DFT results

Li2CdIn (F-43m) | DFT-PBEsol | electronic DOS in a window of about ±0.2 eV centered on the Fermi energy: 0.252 states/eV per atom | average Fermi velocity: 11.04 10⁵ m/s | Voigt–Reuss–Hill shear modulus: 24.01 GPa | E_Hill: 60.44 GPa | single-crystal elastic constant C11: 54.09 GPa | single-crystal elastic constant C12: 35.65 GPa
Y2CoMnO6 (R-3) | DFT-PBEsol | electronic DOS in a window of about ±0.2 eV centered on the Fermi energy: 0.198 states/eV per atom | DOS spin polarization near EF: 92.44 % | max. atomic spin moment ms: 2.778 μB
GdCu2 (Imma), +3% biaxial strain in the (001) plane, other dimensions held | DFT-r2SCAN | electronic DOS in a window of about ±0.2 eV centered on the Fermi energy: 0.671 states/eV per atom | DOS spin polarization near EF: 12.32 % | max. atomic spin moment ms: 7.201 μB | E_strain: 16.87 meV atom⁻¹ | average in-plane stress (tensile positive): 4.632 GPa
Y2MnZn4Ga3 (P-4m2) | DFT-r2SCAN | electronic DOS in a window of about ±0.2 eV centered on the Fermi energy: 0.340 states/eV per atom | DOS spin polarization near EF: -1.56 % | Voigt–Reuss–Hill shear modulus: 49.72 GPa | E_Hill: 125.0 GPa | single-crystal elastic constant C11: 145.3 GPa | single-crystal elastic constant C12: 46.64 GPa
IrPd5 (C2/m) | optB88-vdW | electronic DOS in a window of about ±0.2 eV centered on the Fermi energy: 1.712 states/eV per atom
ZnIrCl6 (R-3) | DFT-PBEsol | electronic DOS in a window of about ±0.2 eV centered on the Fermi energy: 0.639 states/eV per atom
Cu6Ge (R-3m), at a pressure of 2 GPa | mBEEF | electronic DOS in a window of about ±0.2 eV centered on the Fermi energy: 0.275 states/eV per atom
LaVMnP2 (I-4m2) | SCAN+rVV10 (remark: doubtful) | electronic DOS in a window of about ±0.2 eV centered on the Fermi energy: 0.525 states/eV per atom | DOS spin polarization near EF: 1.00 % | max. atomic spin moment ms: 3.022 μB